{"formula": "Sc₂In₃AlN₆", "sg": "#6", "case": "+1% uniaxial strain along [100]", "xc": "GGA-PBEsol", "calculated band-gap energy [eV]": 1.68}
{"formula": "Ta₂WC₃", "sg": "#71", "xc": "MACE-MPA-0 (machine-learned potential)", "mean atomic volume [A^3/atom]": 11.0}
{"formula": "NiInSn2", "sg": "P-6m2", "case": "on the lattice of AuInSn2", "xc": "r2SCAN+rVV10", "calculated band-gap energy [eV]": 0.00}
{"formula": "AuAg₇InSn", "sg": "#6", "xc": "SevenNet-0 (machine-learned potential)", "formation energy from the elements [eV atom⁻¹]": 0.02}
{"formula": "Mg2TiSiO6", "sg": "R3", "xc": "GGA-PBEsol", "remark": "doubtful: it includes the strain energy of another functional's geometry", "formation energy from the elements [eV atom⁻¹]": -2.88}
{"formula": "SrCaZrTiO₆", "sg": "#85", "xc": "MACE-MPA-0 (machine-learned potential)", "mean atomic volume [A^3/atom]": 13.0}
{"formula": "GaBPAs", "sg": "P3m1", "xc": "GGA-PBEsol", "remark": "without LO-TO splitting", "highest optical phonon frequency at Γ [cm⁻¹]": 639}
{"formula": "HfTa5N6", "sg": "P-6m2", "xc": "GGA-PBEsol", "theoretical density [g/cc]": 15.26, "mean nearest-neighbour distance [angstrom]": 2.194, "a [angstrom]": 2.966, "lattice parameter c [angstrom]": 16.67, "mean bond length between the Ta site and its 6 nearest neighbours [angstrom]": 2.199}
{"formula": "FeCoB₂", "sg": "#11", "xc": "SCAN", "remark": "doubtful: it includes the strain energy of another functional's geometry", "formation energy from the elements [eV atom⁻¹]": -0.27}
{"formula": "Li2PdIn", "sg": "F-43m", "xc": "GGA-PBEsol", "mean atomic volume [A^3/atom]": 15.7}
{"formula": "AgYS2", "sg": "R-3m", "xc": "GGA-PBE", "C11 [GPa]": 121.6, "C12 [GPa]": 52.55, "C13 [GPa]": 44.76, "C33 [GPa]": 72.65, "C44 [GPa]": -0.61}
{"formula": "SnSi₉C₂", "sg": "#8", "xc": "PET-OMat-S (machine-learned potential)", "isotropic shear modulus μ (Hill approximation) [GPa]": 59.20, "Hill-averaged Young's modulus [GPa]": 148.2}